According to r2SCAN+D3(BJ), Sn3S4Se2 (Cm) (remark: doubtful) has an electron effective mass of 0.39 m_0.